MACE-MPA-0 (machine-learned potential) gives MoSeTe in P3m1, no. 156 (remark: doubtful: it includes the strain energy of another functional's geometry) an energy relative to the P-6m2 ordering with 0% unlike pairs of -1.210 meV atom⁻¹.

GFN1-xTB (tight binding) predicts that wurtzite InAs in P6$_{3}$mc, no. 186 has a G$_{VRH}$ of 14.89 GPa, an E$_{Hill}$ of 40.84 GPa, a c$_{11}$ of 73.56 GPa, a c$_{12}$ of 44.11 GPa, a c$_{13}$ of 37.68 GPa and a c$_{33}$ of 91.05 GPa. Measurements on InAs (F-43m) find a shear modulus of 28 GPa and a Young's modulus of 76 GPa (polycrystal).

rev-vdW-DF2 gives MnSbTe$_{3}$ in C2/m, no. 12 an average volume per atom of 29.1 Å3/atom.

r2SCAN+D3(BJ) gives Ga$_{2}$TeSe in P6$_{3}$mc, no. 186 a ρ$_{calc}$ of 5.233 g/cm3, a mean nearest-neighbor separation of 2.495 Å, an a of 3.919 Å, a lattice parameter c of 16.51 Å and a ⟨d⟩ from the Ga site to its 4 NNs of 2.530 Å.

PBE predicts that Cs$_{5}$RbBr$_{6}$ in P2/m, no. 10 has an average distance from the Br site to the atoms in its nearest-neighbour shell of 3.967 Å.

r2SCAN gives Nb3TaO8 in Cmmm an average volume per atom of 11.8 Å3/atom.

LDA gives GeSiO$_{4}$ in Cmmm, no. 65 (using the SnSiO$_{4}$ cell parameters) a computed direct band gap of 1.061 eV.

PBE predicts that GaAs ([110] axis strained uniaxially by -0.8%) has a ρ$_{calc}$ of 5.085 g/cm3, a mean nearest-neighbor separation of 2.482 Å, a shortest bond length from As to its first coordination sphere of 2.482 Å, a first-shell As bond distance (max.) of 2.488 Å and a strain averaged over the two transverse directions of 0.173 %. Measurements on unstrained GaAs (F-43m) find a density of 5.34 g/cm³ (single crystal).

LDA gives B$_{2}$NAs in Cm, no. 8 a mean density of states in a window of roughly ±0.2 eV centred on E$_{F}$ of 0.179 states/eV per atom and a mean Fermi velocity ⟨v$_{F}$⟩ of 5.251 10⁵ m/s.

PBE gives Sn2Hg3Zn3S8 in P3m1 a formation energy of -0.34 eV/atom.

PBEsol gives PdAuSn$_{6}$Bi$_{2}$ in P2, no. 3 (ε$_{biax}$ = -2.4% in the (100) plane) an a of 6.638 Å, a lattice constant b of 6.401 Å, a lattice parameter c of 6.514 Å, a ρ$_{calc}$ of 9.615 g/cm3, a mean nearest-neighbor separation of 2.810 Å and a shortest bond length from Pd to its first coordination sphere of 2.729 Å.

MACE-MPA-0+D3(BJ) (machine-learned potential) predicts that In4TeSeS2 in P3m1 (remark: without LO-TO splitting) has a highest Γ-point phonon frequency of 283 cm⁻¹.

r2SCAN gives RuRhAl$_{2}$ in P2/m, no. 10 (ordered variant in P2/m) a formation energy of -1.00 eV/atom.

PBE predicts that La$_{2}$ScYO$_{6}$ in P4/mmm, no. 123 (remark: doubtful) has an electron effective mass of 2.11 m_e.

MACE-MPA-0 (machine-learned potential) gives Cd$_{6}$Se$_{5}$Te in R3, no. 146 ([0001] axis strained uniaxially by -2%) an E(ε) − E(0) of 2.051 meV atom⁻¹ and a uniaxial stress (tension positive) of -1.039 GPa.

LDA (VWN) gives NiPt in Pm-3m, no. 221 (remark: doubtful: it includes the strain energy of another functional's geometry) a relative energy E$_{rel}$ (reference: P2 structure) of 33.73 meV atom⁻¹.

PBEsol+D3 predicts that trigonal Te in P3121 (remark: doubtful) has a G$_{VRH}$ of 30.33 GPa, an E$_{Hill}$ of 75.13 GPa, a c$_{11}$ of 74.72 GPa, a c$_{12}$ of 15.60 GPa, a c$_{13}$ of 43.85 GPa and a c$_{33}$ of 99.79 GPa. Experiment gives it a shear modulus of 16 GPa (trigonal), a Young's modulus of 40 GPa (hexagonal), a C11 of 33 GPa (single crystal), a C12 of 8.6 GPa (trigonal, adiabatic), a C13 of 24.9 GPa (trigonal, single crystal, 298 K) and a C33 of 72.2 GPa (trigonal, adiabatic).

SevenNet-0 (machine-learned potential) predicts that LaY4P5 in R-3m has a G$_{VRH}$ of 41.46 GPa, an E$_{Hill}$ of 106.5 GPa, a c$_{11}$ of 133.6 GPa, a c$_{12}$ of 50.09 GPa, a c$_{13}$ of 61.86 GPa and a c$_{33}$ of 123.8 GPa.

LDA predicts that In$_{2}$SeS in Pnma, no. 62 has a hole effective mass (harmonic mean over directions) of 0.156 m_e.

PBE+U predicts that Gd$_{2}$Rh$_{5}$C$_{4}$ in Fmmm, no. 69 has a formation energy of 0.08 eV/atom.

HSE06@PBE gives WMoTe4 in P-3m1 a computed direct band gap of 1.360 eV.

PBEsol predicts that vacancy-ordered double perovskite Rb2SnCl6 in Fm-3m (-1.5% uniaxial strain along [110]) has an electron effective mass of 0.47 m_e.

GLLB-SC predicts that a sheet of In2GaSb3Se9 has a hole effective mass (harmonic mean over directions) of 0.433 m_e.

PBEsol predicts that PbAl$_{2}$ZrO$_{6}$ in R32, no. 155 has a ρ$_{calc}$ of 7.148 g/cm3, a mean nearest-neighbor separation of 1.971 Å, an a of 5.294 Å, a lattice parameter c of 12.87 Å and a ⟨d⟩ from the Al site to its 6 NNs of 1.920 Å.